Simulation summary

Pt/H/Si(100)-(2×1) (single Pt adatom, one H per dimer atom), not restricted to non-reactive adsorption | HSE06+D3(BJ)//r2SCAN+rVV10 (remark: the same calculation in r2SCAN+rVV10 missed its lab check; it reacts with the surface, and a lower structure may well be missing) | atomic binding energy to the surface, referenced to the atom in vacuum (positive if bound) 4.69 eV
the gas-phase ligand exchange IrH(CO)4 + SiH2Cl2 → IrCl(CO)4 + SiH3Cl | transition-state theory with Eckart tunneling on r2SCAN-D4//ωB97X-D3(BJ) (remark: not checked against measurements; part of the path wasn't followed, so the barrier may be higher) | log₁₀ of the rate coefficient in cm³ molecule⁻¹ s⁻¹ at 100 °C in the high-pressure limit -39.6 | log₁₀ of the rate coefficient in cm³ molecule⁻¹ s⁻¹ at 200 °C in the high-pressure limit -34.3 | log₁₀ of the rate coefficient in cm³ molecule⁻¹ s⁻¹ at 300 °C in the high-pressure limit -30.7 | log₁₀ of the rate coefficient in cm³ molecule⁻¹ s⁻¹ at 400 °C in the high-pressure limit -28.2
reaction Al(CH3CH(CH2)CH3)Cl* → AlCl* + CH3CH(CH2)CH3* on Al-terminated θ-CuAl2(001) | r2SCAN+rVV10//rev-vdW-DF2 (remark: this method puts whole depositions too far uphill) | reaction energy E_rxn, non-interacting separate adsorbates 0.47 eV
HfO₂(1̄11) (monoclinic, hydroxylated, 2.3 terminal OH nm⁻² + 2.3 bridging OH nm⁻²), Mo atom (in C10H24MoN3; bonded to 3 N, and to 2 O of the surface) of the adsorbed product of the step O-H* + Mo(NtBu)2(NMe2)2 → O-Mo(NtBu)2(NMe2)* + HNMe2, adsorbate coverage of 0.76 per nm² | r2SCAN ΔSCF on r2SCAN+rVV10 geometries (remark: its lab check passed, but had no case like this; its calibration, in a metal, may not carry over; the product may have lower forms; functionals disagree widely; less sure for a transition metal in a compound) | Mo 3d5/2 core-level binding energy (CLBE, from the surface's pre-adsorption vacuum level, aligned to one measured peak) 235.84 eV
a-SiO₂ (4.1 OH/nm²), reaction Ru(chd)(CO)3 → Ru(chd)(CO)2* + CO (Ru(chd)(CO)3 = tricarbonyl(1,3-cyclohexadiene)ruthenium), 1.45 nm² supercell, gas pressure 10 Pa | transition-state theory on ωB97M-V//r2SCAN+rVV10 (remark: r2SCAN+rVV10 missed its lab check on sticking probabilities; a lower path may exist; one patch of a glass that a learned potential made; the slab has a lower form; with estimated vibrations) | Arrhenius Ea of the reaction from the adsorbed state at 250 °C 1.53 eV | log10 of the rate constant from the adsorbed state in s⁻¹ at 250 °C 0.1 | log10 of the reverse rate constant in s⁻¹ at 250 °C 11.0 | log10 of the probability of reaction per gas-surface collision at 250 °C -10.7
gas-phase ligand exchange between Al(C₂H₅)₃ and Si₂H₆ to form AlH(C₂H₅)₂ and CH₃CH₂SiH₂SiH₃ | transition-state theory with Eckart tunneling on PW6B95-D3(BJ)//ωB97X-D3(BJ) (remark: not checked against measurements) | log₁₀ of the rate coefficient in cm³ molecule⁻¹ s⁻¹ at 100 °C in the high-pressure limit -25.6 | log₁₀ of the rate coefficient in cm³ molecule⁻¹ s⁻¹ at 200 °C in the high-pressure limit -23.4 | log₁₀ of the rate coefficient in cm³ molecule⁻¹ s⁻¹ at 300 °C in the high-pressure limit -21.9 | log₁₀ of the rate coefficient in cm³ molecule⁻¹ s⁻¹ at 400 °C in the high-pressure limit -20.9
aqueous cleavage of the Si-O bond of Si(OH)F2-OSiH3 (a cluster model of SiO2) by water (helped by NH4⁺), extra explicit waters: 3, etchant: 1 M, mechanism: associative | ωB97M-V/SMD//B3LYP-D4 (remark: this method missed its lab check) | ΔE_elec of the adduct intermediate Int3 vs. separated reactants -20.5 kJ/mol | Eel(TS4, Si–O cleavage) − Eel(separated reactants) -20.1 kJ/mol | electronic energy of the product complex relative to the isolated reactants -33.1 kJ/mol
gas-phase dissociation SiF3(OSiMe3)⁺ → SiF2(OSiMe3)⁺ (rearranged) + F | ωB97M-V//ωB97X-D3(BJ) (remark: not checked against measurements) | energy change on dissociation at 0 K 3.11 eV
atomic Co adsorbed on Co/Si-terminated CoSi(100) | rev-vdW-DF2 | shortest Co–Si bond length between adsorbate and surface 2.16 angstrom | d_min(Co_ads-Co_surf) 2.45 angstrom
antiferrodistortive strontium titanate, Al at the Ti position (AlTi), charge -1, atom: O with 1 Ti at 1.92 Å, 1 Al at 1.93 Å and 4 Sr at 2.69 to 2.77 Å, 1.9 Å from the defect | PBEsol ΔSCF on r2SCAN geometries (remark: such values missed their lab check) | oxygen 1s core-electron binding energy minus its value at the same site in the defect-free lattice -0.01 eV | O 1s core-level binding energy shift relative to the average over O sites in the perfect crystal 0.00 eV
monoclinic IGZO in P2/m, monoclinic, In vacancy defect (VIn), Ga and Zn ordered in rows, charge 0, spin 1/2, on the In site with 6 O at a mean 2.19 Å, about C1 symmetry, nucleus: O with 2 Ga at 1.87 to 1.91 Å and 1 Zn at 2.00 Å, 2.76 Å from the atom with the most spin | DD-PBE0 on HSE06 geometries (remark: the state is in doubt) | ¹⁷O Fermi contact term -3.98 MHz | anisotropic ¹⁷O hyperfine coupling constant b (A∥ = a + 2b) -3.01 MHz | ¹⁷O NQCC 5.17 MHz | Voronoi spin population of the atom 0.015 electrons
HF + SiF₂(OH)(OSiH₃) reaction yielding SiH₃(OH) + SiF₃(OH) in water, un-ionized molecules at 1 M in pure water, without explicit solvation | LC-ωPBE-D3(BJ)/SMD//B3LYP-D4 (remark: checked against only a few measurements; the continuum hydrates HF too weakly) | reaction free energy at 25 °C -14.8 kJ/mol
the gas-phase protolysis MoO2Cl2 + HN(CH3)2 → MoO2(N(CH3)2)Cl + HCl | transition-state theory with Eckart tunneling on PBE0-D3(BJ)//ωB97X-D3(BJ) (remark: the same calculation in ωB97M-V missed its lab check on rates) | log₁₀ of the rate coefficient in cm³ molecule⁻¹ s⁻¹ at 100 °C in the high-pressure limit -18.8 | log₁₀ of the rate coefficient in cm³ molecule⁻¹ s⁻¹ at 200 °C in the high-pressure limit -17.9 | log₁₀ of the rate coefficient in cm³ molecule⁻¹ s⁻¹ at 300 °C in the high-pressure limit -17.3 | log₁₀ of the rate coefficient in cm³ molecule⁻¹ s⁻¹ at 400 °C in the high-pressure limit -16.8
gas-phase dissociative electron attachment e⁻ + AlCl(NEt2) → AlCl⁻ + NEt2 | r2SCAN-D4//ωB97X-D3(BJ) (remark: not checked against measurements) | thermodynamic threshold energy at 0 K 1.66 eV
bond-breaking step that turns adsorbed AlH₂ into adsorbed AlH plus hydrogen adatom on Al/Rh-terminated RhAl(110) | rev-vdW-DF2 (remark: this method puts whole depositions too far uphill) | reaction energy E_rxn, non-interacting separate adsorbates -0.07 eV
bare (110) face of molybdenum, reaction MoO2Cl2 → MoO2Cl* + Cl* at a full inhibitor layer of ethanethiol (bound by EtSH → C2H5S* + ½ H2; 5.9 per nm²), 1.54 nm² surface unit cell | optB88-vdW//r2SCAN+rVV10 (remark: not checked against measurements; the top may be a constrained point on the way into the layer) | transition-state energy referenced to the reactants at infinite separation -0.06 eV
gas-phase reaction PtCl2(CO)2 → PtCl2(CO) + CO | rev-vdW-DF2//PBE0-D3(BJ) (remark: not checked against measurements) | heat of reaction, ΔH, at 298 K 175.4 kJ/mol
beta-gallium oxide in C2/m, monoclinic, Ni at the Ga position (NiGa), ground-state structure at each charge state q | DD-r2SCAN (remark: the supercell may bias an open shell's anisotropy; not checked against measurements) | min eig(Pij), elastic dipole tensor, q = -1, EF − E_VBM = 0 (positive for expansion) 2.4 eV | middle eigenvalue of the elastic dipole tensor, charge state -1, EF at the valence band maximum (positive for lattice expansion) 3.4 eV | largest eigenvalue of the defect force-dipole tensor at charge -1, with the Fermi level at the valence band edge (positive when the defect expands the lattice) 4.1 eV
gas-phase dissociation SnMe3(SiCl3) → SnMe2(SiCl3) + CH3 | r2SCAN-D4//ωB97X-D3(BJ) (remark: not checked against measurements) | energy required to break the bond at T = 0 K 2.63 eV
gaseous Mo(EtCp)(CO)2, name: dicarbonyl(ethylcyclopentadienyl)molybdenum | ωB97X-D3(BJ) | stockholder (Hirshfeld) charge on Mo 0.38 e | net charge on the EtCp moiety from Hirshfeld population analysis -0.05 e | q_Hirshfeld per CO ligand -0.16 e | Hirshfeld spin population ρ_spin(Mo) 0.72 | Hirshfeld spin population on the ethylcyclopentadienyl ligand 0.09 | spin population per CO ligand (Hirshfeld) 0.09
a free-standing (001) film of 6 cation layers cut from polar orthorhombic (Pca21) Hf0.5Zr0.5O2, polar axis c, Hf and Zr in alternate planes, at +1.5% biaxial strain, with 1 × (OH⁻ added on the positive face and H⁺ added on the negative face) per 27 Å² cell | one-shot HSE06 on r2SCAN+rVV10 orbitals and geometries (remark: not checked against measurements; rough, as the bare film leaves this phase) | H₂O uptake energy of the bare film, normalised to the number of charge pairs placed on its faces (negative if favourable) -0.763 eV
the reaction SiH* → H* + Si* on Si-terminated NiSi2(111) | RPBE//rev-vdW-DF2 (remark: not checked against measurements) | reaction energy E_rxn, non-interacting separate adsorbates -0.33 eV
isolated Sn⁰–Ba⁰ atom pair, classical trajectories on the repulsive branch of the lowest potential curve found, at the stated c.m. energy | scalar-relativistic ωB97M-V (remark: not checked against measurements) | momentum transfer cross-section σmt at a collision energy of 100 eV 6.13 Å² | momentum transfer cross-section σmt at a collision energy of 300 eV 3.81 Å² | momentum transfer cross-section σmt at a collision energy of 1000 eV 2.13 Å² | momentum transfer cross-section σmt at a collision energy of 3000 eV 1.13 Å²
gaseous BH2(OH), name: hydroxyborane | PBE0-D3(BJ)//ωB97X-D3(BJ) (remark: not checked against measurements) | vertical IE 11.78 eV | AIE 10.79 eV